Simulation summary

formula  symmetry  case  method  remark  result
silver indium tin oxide AgInSnO4  Pmc2_1, orthorhombic  -  PBE  -  E_f -1.20 eV/atom
TaNbN2  P-3m1  +1.2% biaxial strain in the (0001) plane  PET-OMAD-S (machine-learned potential)  -  V/N 10.6 Å3/atom
potassium zinc lanthanum hydride KZnLaH6  P3m1, trigonal  shear strain of +3% between the [0001] and [1-100] directions  PBE0@PBE  -  computed E_g 3.53 eV
lead tin oxide Pb2SnO3  P2_1/m, monoclinic  -3.6% [100] uniaxial strain  rev-vdW-DF2  -  V/N 19.1 Å3/atom
BaCuTeF  P4/nmm, tetragonal  -  PBE+D3(BJ)  -  E_f -1.93 eV/atom
thallium aluminum titanium sulfide TlAlTi2S6  Pmm2, orthorhombic  -  PBE  doubtful: it relaxed to a cell whose proportions differ from the given one's by over 8%  compression modulus 18 GPa
ordered Al1.5Ga0.5O3  Cm, monoclinic  +4.5% biaxial (010) strain at constant perpendicular cell length  r2SCAN  -  frequency of the lowest Γ-point optical mode (negative values denote imaginary frequencies) 149.2 cm^-1
Cu-Mg compound CuMg  Pm-3m, cubic  shear strain of +1.5% between the [001] and [110] directions  PBEsol  -  computed E_g 0.00 eV
Sc3B2N5  I4/mmm  -  PBEsol  -  crystal density 3.788 g cm⁻³; mean NN distance 1.805 Å; unit-cell edge length a 3.068 Å; lattice parameter c 21.10 Å; mean B-site bond distance (CN = 6) 2.141 Å
AgHgAsTe3  Cc, monoclinic  -  SevenNet-l3i5 (machine-learned potential)  -  E_f -0.06 eV/atom
ordered W0.5Mo0.5S2  -  nanosheet, uniaxially strained in-plane by +2%, normal to a shortest lattice vector  HSE06  -  computed minimum direct energy gap 2.260 eV
Pt3Ni3GeSi5  Pm, monoclinic  -  PBEsol  doubtful  electronic density of states near the Fermi level (within about 0.4 eV) 0.265 states/eV per atom
HfCSi4N8  Pm, monoclinic  -  GFN1-xTB (tight binding)  doubtful  CBM effective mass 4.88 mₑ
ordered Ba0.5Sr0.5ZrO3  R3m, rhombohedral  -  revTPSS  -  CBM effective mass 0.49 mₑ
ordered Mg0.5Cd0.5Se  R3m, rhombohedral  using the MgZnSe2 cell parameters  PBE  -  frequency of the lowest Γ-point optical mode (negative values denote imaginary frequencies) 27.00 cm^-1
Sc2AlInN4  Imma  at 6 GPa  PBEsol  -  V/N 10.6 Å3/atom